DFT results

With PBE+D3(BJ), we obtain for γ-Ge₃N₄ (-1.5% (001) biaxial strain) an E_strain of 5.943 meV atom⁻¹ and an average in-plane stress (tensile positive) of -6.238 GPa.
With PET-OMat-S (machine-learned potential), we obtain for tetragonal Fe5 Ni3 Pt2 (P4/mmm) (-0.5% (001) biaxial strain) a volume per atom of 12.2 Å³/atom.
Calculations on rhombohedral Ag1 Al2 Ni1 (R3m) with MACE-MPA-0 (machine-learned potential) yield a volume per atom of 15.0 Å³/atom.
Calculations on tetragonal Ba2 Ca1 O9 Ti3 (P4/mmm) (+1.5% (001) biaxial strain) with PBE yield a strain perpendicular to the (001) plane of -0.976 %.